DFT results

Task: estimate the r2SCAN meta-GGA result for CoPd$_{5}$Te$_{4}$ (C2).
Answer: incompressibility 81 GPa

Task: estimate the r2SCAN meta-GGA result for a (010)-oriented BeInAlSiN$_{4}$ surface (Pc).
Answer: γ$_{surf}$ 1.74 J/m^2

Task: estimate the r2SCAN meta-GGA result for ZnPdScF$_{7}$ (P1).
Answer: E$_{form}$ -2.88 eV per atom

Q: What does r2SCAN meta-GGA give for Cu$_{2}$PdGeO$_{5}$ (P2/m)?
A: The density is 6.71 g/cm³, the E$_{compound}$ − E$_{competing}$ phases is 35 meV atom⁻¹ and the density of states at the Fermi level is 0.18 per eV per atom.

Q: What does r2SCAN+U, by a search for non-collinear orders give for Th2Mo2O7 (Fd-3m)?
A: The net magnetic moment (non-collinear calculation) is 0.00 μB per formula unit.

Q: What does r2SCAN+U give for inverse trirutile Cr$_{2}$WO$_{6}$?
A: The incompressibility is 233 GPa.

Q: What does r2SCAN meta-GGA give for Ba$_{2}$Sr$_{2}$BeO$_{5}$ (P$\bar{3}$m1)?
A: The magnetization M is 0.00 μB/atom.

Q: What does r2SCAN+rVV10 give for Zn$_{3}$Sn$_{3}$P$_{4}$ (P$\bar{1}$)?
A: The E$_{form}$ is -0.20 eV per atom.